Simulation summary

NbHfS$_{4}$ [P$\bar{3}$m1], neutral vacant S site (next to 3 Hf), 24-site supercell; LDA; mean density of states in a window of roughly ±0.4 eV centred on E$_{F}$ 0.547 states/eV per atom
CuNiCo [P3m1], Mn substitutional on Cu, 11.1% Mn-doped; PBEsol; mean density of states in a window of roughly ±0.4 eV centred on E$_{F}$ 1.064 states/eV per atom; spin polarization near E$_{F}$ -57.25 %; net spin magnetisation per cell 22.37 μ_B; largest on-site spin moment 3.100 μ_B
Co$_{6}$Fe [R$\bar{3}$]; WC; mean density of states in a window of roughly ±0.4 eV centred on E$_{F}$ 1.152 states/eV per atom; spin polarization near E$_{F}$ -45.72 %; largest on-site spin moment 2.504 μ_B
TaNbN2 [P-6m2], C substituting for N, 1 in 24; PBEsol; mean density of states in a window of roughly ±0.4 eV centred on E$_{F}$ 0.215 states/eV per atom
ordered Hf$_{0.5}$Zr$_{0.5}$Se$_{2}$ [R$\bar{3}$m]; PBE; mean density of states in a window of roughly ±0.4 eV centred on E$_{F}$ 0.331 states/eV per atom
Ba2CoNiO5 [P4/mmm]; WC; mean density of states in a window of roughly ±0.4 eV centred on E$_{F}$ 0.712 states/eV per atom; spin polarization near E$_{F}$ -76.43 %; largest on-site spin moment 2.388 μ_B
Cd4Se3S [Pm-3m], neutral Se-on-S antisite, 32-atom cell; PBEsol; mean density of states in a window of roughly ±0.4 eV centred on E$_{F}$ 0.141 states/eV per atom
cubic lutetium dihydride, C substitutional on H, 1-in-16 replacement; r²SCAN; mean density of states in a window of roughly ±0.4 eV centred on E$_{F}$ 0.130 states/eV per atom
NbW2S4Se2 [Cm], I substituting for S (site 3 of 4), 1 in 12; r²SCAN+D3(BJ); mean density of states in a window of roughly ±0.4 eV centred on E$_{F}$ 0.217 states/eV per atom
Hf$_{2}$CSn MAX phase, neutral N in an interstitial position, 32-site supercell; PBE; mean density of states in a window of roughly ±0.4 eV centred on E$_{F}$ 0.318 states/eV per atom
In$_{3}$AlTi$_{12}$N$_{4}$ [Im$\bar{3}$m]; optB88-vdW; mean density of states in a window of roughly ±0.4 eV centred on E$_{F}$ 1.034 states/eV per atom
Sn$_{2}$S$_{2}$SeTe [P3m1], at a (0001) biaxial strain of +1%, indices referred to the ordered structure's axes; PBE+D2; mean density of states in a window of roughly ±0.4 eV centred on E$_{F}$ 0.249 states/eV per atom
Zr$_{4}$CN$_{3}$ [Pmmm], neutral N interstitial, 32-site supercell; PBEsol; mean density of states in a window of roughly ±0.4 eV centred on E$_{F}$ 0.281 states/eV per atom
Bi$_{2}$In$_{2}$CaSr$_{7}$ [Fmm2]; PBE; mean density of states in a window of roughly ±0.4 eV centred on E$_{F}$ 0.738 states/eV per atom; enthalpy of mixing ΔH$_{mix}$ from the P4mm end members Ca$_{4}$InBi and Sr$_{4}$InBi -11.44 meV per atom
YB4 [P4/mbm]; PBEsol; mean density of states in a window of roughly ±0.4 eV centred on E$_{F}$ 0.118 states/eV per atom
V$_{2}$Ta Laves phase [Fd$\bar{3}$m], neutral vacant vanadium site, 24-site supercell; PBEsol (remark: doubtful); mean density of states in a window of roughly ±0.4 eV centred on E$_{F}$ 1.059 states/eV per atom
LaPtInSi2 [Pmm2], Ge substituting for Si (site 3 of 4), 25% Ge; r²SCAN; mean density of states in a window of roughly ±0.4 eV centred on E$_{F}$ 0.326 states/eV per atom
Pt$_{4}$MoNbSi$_{6}$ [Pm], Co substitutional on Pt (site 3 of 4), 1-in-8 replacement; PBE; mean density of states in a window of roughly ±0.4 eV centred on E$_{F}$ 0.289 states/eV per atom
HfTi2VO8 [Cmmm], neutral O vacancy (next to 1 Hf, 1 Ti and 1 V), 24-atom cell; LDA (remark: doubtful); mean density of states in a window of roughly ±0.4 eV centred on E$_{F}$ 0.387 states/eV per atom; spin polarization near E$_{F}$ 60.06 %; largest on-site spin moment 1.399 μ_B
Al$_{2}$Ru$_{4}$NbTi [P4/mmm], Hg substitutional on Al (site 2 of 2), 1-in-8 replacement; PBE (remark: doubtful); mean density of states in a window of roughly ±0.4 eV centred on E$_{F}$ 0.508 states/eV per atom
NiCoTe$_{2}$ [P$\bar{3}$m1], Sb substitutional on Te, 16.7% Sb-doped; LDA; mean density of states in a window of roughly ±0.4 eV centred on E$_{F}$ 0.821 states/eV per atom
CoPtSi2 [Pmc21], Mn substituting for Co, 1 in 8; r²SCAN; mean density of states in a window of roughly ±0.4 eV centred on E$_{F}$ 0.252 states/eV per atom; spin polarization near E$_{F}$ -12.57 %; net spin magnetisation per cell 1.302 μ_B; largest on-site spin moment 1.590 μ_B
TaNbC2 [P-6m2], P substituting for C, 12.5% P; PBE; mean density of states in a window of roughly ±0.4 eV centred on E$_{F}$ 0.400 states/eV per atom
TaSi$_{4}$C$_{5}$ [P3m1], As substitutional on C (site 3 of 5), 1-in-20 replacement; LDA; mean density of states in a window of roughly ±0.4 eV centred on E$_{F}$ 0.174 states/eV per atom
AlWNbC [P$\bar{6}$m2], N substitutional on C, 1-in-8 replacement; PBE; mean density of states in a window of roughly ±0.4 eV centred on E$_{F}$ 0.486 states/eV per atom
PdPtCo$_{2}$Si$_{4}$ [Pm]; r²SCAN; mean density of states in a window of roughly ±0.4 eV centred on E$_{F}$ 0.233 states/eV per atom
Ti$_{2}$Hf$_{2}$CN [Pm]; PBEsol; mean density of states in a window of roughly ±0.4 eV centred on E$_{F}$ 0.561 states/eV per atom
K3PtO2 [P42/mnm]; rev-vdW-DF2 (remark: doubtful); mean density of states in a window of roughly ±0.4 eV centred on E$_{F}$ 0.744 states/eV per atom
ordered Hf$_{0.5}$Zr$_{0.5}$N [P$\bar{3}$m1], Mo substitutional on Hf, 1-in-8 replacement; r²SCAN; mean density of states in a window of roughly ±0.4 eV centred on E$_{F}$ 0.282 states/eV per atom
H-phase AlTi$_{2}$N, neutral H in an interstitial position, 32-site supercell; r²SCAN; mean density of states in a window of roughly ±0.4 eV centred on E$_{F}$ 0.415 states/eV per atom
InMo$_{6}$As [Pm$\bar{3}$], Hg substitutional on In, 1-in-4 replacement; LDA; mean density of states in a window of roughly ±0.4 eV centred on E$_{F}$ 0.517 states/eV per atom
hexagonal NbWTe₄ (niobium tungsten telluride) [P-6m2], neutral niobium self-interstitial, 24-atom cell; r²SCAN+rVV10; mean density of states in a window of roughly ±0.4 eV centred on E$_{F}$ 0.426 states/eV per atom